First-principles data

r2SCAN+U gives the (0001) facet of ilmenite-type MnGeO3 a VBM depth below vacuum of 4.53 eV.

r2SCAN+rVV10 predicts that the (001) facet of V2O5 (Pnma) has a VBM depth below vacuum of 9.09 eV.